Calculated properties

1. SnSi5C2 (space group Pmm2), +5.4% [010]/[100] shear strain: SCAN+rVV10 reflectance at 589 nm 59.63 %, refractive index at a wavelength of 589 nm 3.503, refractive index at a wavelength of 193 nm 1.035, k at 193 nm 2.641
2. Co3Ag6Sn2Bi (space group P3m1): HSE (remark: doubtful) average volume per atom 18.7 Å3/atom